{"formula": "amorphous InGaZnO4 generated with a cooling rate of 270 K/ps", "case": "O atom (bonded to 1 In and 2 Ga; 3.44 Å from the defect) at interstitial H (charge -1; as a hydroxyl; nearest metals Ga at 2.5 Å, Ga at 2.6 Å, Zn at 2.6 Å, In at 2.7 Å and Ga at 2.8 Å)", "xc": "HSE06 on r2SCAN geometries", "remark": "such values missed their lab check; a learned potential made the glass; it may ionize in a larger cell; metals trap two of the electrons, and in HSE06 such forms are almost never as stable as charge +1; includes a lasting rearrangement of the glass", "C_Q (e²qQ/h) of ¹⁷O [MHz]": 4.82}
{"formula": "amorphous oxide of In and Zn in the atomic ratio 5:1", "case": "O atom (bonded to 3 In; 2.26 Å from the defect) at interstitial H (charge -1; as a hydroxyl; nearest metals In at 2.4 Å, In at 2.7 Å, In at 2.7 Å, In at 2.7 Å and In at 2.8 Å)", "xc": "LAK on r2SCAN geometries", "remark": "such values missed their lab check; a learned potential made the glass; it may ionize in a larger cell; metals trap two of the electrons, and in HSE06 such forms are almost never as stable as charge +1; the sign means little, as η is near 1", "C_Q (e²qQ/h) of ¹⁷O [MHz]": -2.52}
{"formula": "amorphous Ga-Zn oxide (Ga:Zn = 5:1)", "case": "O atom (bonded to 2 Ga and 1 Zn; 3.58 Å from the defect) at interstitial H (charge -1; as H on metal; nearest metals Ga at 1.6 Å, Ga at 2.5 Å, Ga at 2.8 Å, Ga at 3.0 Å and Ga at 3.3 Å)", "xc": "HSE06 on r2SCAN geometries", "remark": "such values missed their lab check; a learned potential made the glass; usually not the lowest form at this charge", "C_Q (e²qQ/h) of ¹⁷O [MHz]": 6.22}
{"formula": "amorphous In-Ga-Zn oxide (In:Ga:Zn = 2:1:2)", "case": "O atom (bonded to 1 In and 2 Zn; 3.11 Å from the defect) at an O vacancy holding one H (charge +1; as H on metal; the missing O was bonded to 3 In; nearest metals In at 2.1 Å, In at 2.1 Å, In at 2.6 Å, In at 3.3 Å and Zn at 3.5 Å)", "xc": "DFT-r2SCAN", "remark": "such values missed their lab check; a learned potential made the glass", "C_Q (e²qQ/h) of ¹⁷O [MHz]": 4.87, "quadrupolar asymmetry": 0.42}